DFT results

Q: What does r²SCAN give for a V<sub>Cd</sub><sup>×</sup> center (next to 4 Se) in tetragonal Cd<sub>3</sub>SSe<sub>2</sub> (I-4m2) (30 atoms per supercell) (remark: doubtful: the moment doesn't fit the electron count, so bands are partly filled on this k-mesh)?
A: The total magnetization of the cell is 1.249 μ_B and the largest on-site spin moment is 0.146 μ_B.

Task: estimate the GGA-PBE result for an Al<sub>Si</sub> center in monoclinic GeSiO<sub>4</sub> (Cc) (with 16.7% aluminum).
Answer: total magnetization of the cell 1 μ_B and largest on-site spin moment 0.219 μ_B

Q: What does SCAN give for a N<sub>C</sub> center in 3C-silicon carbide (substitution level 1/27) (remark: doubtful)?
A: The total magnetization of the cell is 0.000 μ_B and the largest on-site spin moment is 0.000 μ_B.

Q: What does GGA-PBE give for a V<sub>Ti</sub><sup>×</sup> center in tetragonal zinc orthotitanate (28 atoms per supercell) (remark: doubtful)?
A: The total magnetization of the cell is 3.998 μ_B.

Task: estimate the r²SCAN+D4 result for a V<sub>Al</sub><sup>×</sup> center (site 4 of 4) in kyanite (Al<sub>2</sub>SiO<sub>5</sub>) (32 atoms per supercell).
Answer: total magnetization of the cell 3 μ_B and largest on-site spin moment 0.601 μ_B

Task: estimate the PBE+D3(BJ) result for a neutral S-on-W antisite in WMoS2Se2 (P3m1) (24-atom cell) (remark: doubtful: the moment doesn't fit the electron count, so bands are partly filled on this k-mesh).
Answer: total magnetization of the cell 0.512 μ_B and largest on-site spin moment 0.058 μ_B

Task: estimate the GGA-PBEsol result for a neutral Ga vacancy in CuAu-ordered GaAlN2 (P-4m2) (32-atom cell).
Answer: total magnetization of the cell 3.001 μ_B and largest on-site spin moment 0.419 μ_B

Q: What does GGA-PBE give for a Pb<sub>Ag</sub> center (site 2 of 2) in tetragonal Ag<sub>3</sub>Cu<sub>3</sub>N<sub>2</sub> (P-4m2) (substitution level 1/12) (remark: doubtful)?
A: The total magnetization of the cell is 0.254 μ_B and the largest on-site spin moment is 0.040 μ_B.

Task: estimate the PBEsol+D3 result for a neutral Mg vacancy in MgZnO2 (P4/mmm) (under +3% of biaxial strain in the (001) plane, 32-atom cell) (remark: doubtful).
Answer: total magnetization of the cell 0.321 μ_B and largest on-site spin moment 0.032 μ_B

Task: estimate the optB88-vdW result for a C<sub>N</sub> center (next to 3 Al and 1 Sc) in monoclinic ScGaAl<sub>2</sub>N<sub>4</sub> (Pm) (biaxially strained by +3% in the (010) plane ({11-20} in parent hexagonal indices), 1 out of 16 replaced).
Answer: total magnetization of the cell 0.998 μ_B and largest on-site spin moment 0.318 μ_B

Task: estimate the r²SCAN result for a V<sub>In</sub><sup>×</sup> center in trigonal AlCu<sub>2</sub>InO<sub>4</sub> (P-3m1) (32 atoms per supercell).
Answer: total magnetization of the cell 3 μ_B and largest on-site spin moment 0.244 μ_B

Task: estimate the GGA-PBEsol result for Al substituting for Zn in Cs3ZnBr5 (I4/mcm) (1 in 4).
Answer: total magnetization of the cell 1.001 μ_B and largest on-site spin moment 0.212 μ_B

Task: estimate the WC result for a neutral Cd vacancy in zinc-blende CdTe (F-43m) (32-atom cell) (remark: doubtful: the moment doesn't fit the electron count, so bands are partly filled on this k-mesh).
Answer: total magnetization of the cell 0.841 μ_B and largest on-site spin moment 0.090 μ_B

Task: estimate the vdW-DF-cx result for a Fe<sub>W</sub> center in trigonal WMoS<sub>2</sub>Te<sub>2</sub> (P3m1) (substitution level 1/4).
Answer: total magnetization of the cell 2.068 μ_B and largest on-site spin moment 1.929 μ_B

Q: What does rev-vdW-DF2 give for a neutral Mo-on-Se antisite (next to 1 Mo and 2 W) in W3MoS5Se3 (Pm) (24-atom cell)?
A: The total magnetization of the cell is 2.002 μ_B and the largest on-site spin moment is 1.575 μ_B.

Task: estimate the GGA-PBE result for a V<sub>Cl</sub><sup>×</sup> center in orthorhombic LiCl (lithium chloride) (Immm) (54-atom simulation cell, +1.5% equibiaxial strain parallel to (110)).
Answer: total magnetization of the cell 1 μ_B and largest on-site spin moment 0.014 μ_B

Q: What does r²SCAN give for a Cl<sub>S</sub> center (next to 1 Be and 3 Zn) in rhombohedral Mg<sub>2</sub>BeZn<sub>2</sub>S<sub>5</sub> (R3m) (substitution level 1/20) (remark: doubtful)?
A: The total magnetization of the cell is 0.263 μ_B and the largest on-site spin moment is 0.015 μ_B.

Task: estimate the MS2 result for a Cl<sub>S</sub> center (site 4 of 5) in trigonal W<sub>4</sub>S<sub>5</sub>Se<sub>3</sub> (P3m1) (substitution level 1/15) (remark: doubtful).
Answer: total magnetization of the cell 0.343 μ_B and largest on-site spin moment 0.069 μ_B

Task: estimate the AM05 result for Zr substituting for Sc in Sc2InAl2N5 (R-3m) (25% Zr) (remark: doubtful).
Answer: total magnetization of the cell 0.225 μ_B and largest on-site spin moment 0.113 μ_B

Task: estimate the GGA-PBEsol result for a V<sub>Si</sub><sup>×</sup> center (site 1 of 2) in orthorhombic GeSi<sub>3</sub>O<sub>8</sub> (Cmmm) (24 atoms per supercell) (remark: doubtful: the moment doesn't fit the electron count, so bands are partly filled on this k-mesh).
Answer: total magnetization of the cell 3.656 μ_B and largest on-site spin moment 0.324 μ_B

Q: What does GGA-PBE give for a V<sub>Bi</sub><sup>×</sup> center (site 2 of 2) in monoclinic Ag<sub>2</sub>BiO<sub>3</sub> (Pc) (24 atoms per supercell)?
A: The total magnetization of the cell is 0.971 μ_B and the largest on-site spin moment is 0.180 μ_B.

Q: What does r²SCAN give for a V<sub>Zn</sub><sup>×</sup> center in spinel ZnCr<sub>2</sub>Se<sub>4</sub> (28 atoms per supercell) (remark: doubtful: the moment doesn't fit the electron count, so bands are partly filled on this k-mesh)?
A: The total magnetization of the cell is 22.12 μ_B and the largest on-site spin moment is 3.130 μ_B.

Q: What does vdW-DF give for a N<sub>O</sub> center (next to 1 Si) in tetragonal Hf<sub>2</sub>GeSiO<sub>8</sub> (I-4m2) (with 3.12% nitrogen)?
A: The total magnetization of the cell is 1 μ_B and the largest on-site spin moment is 0.805 μ_B.

Task: estimate the GGA-PBEsol result for Ag substituting for Ca (6-fold site) in Ca2AsCl (P3m1) (under +1.5% of biaxial strain in the (0001) plane (on the ordered crystal's own axes), 1 in 18) (remark: doubtful).
Answer: total magnetization of the cell 0.997 μ_B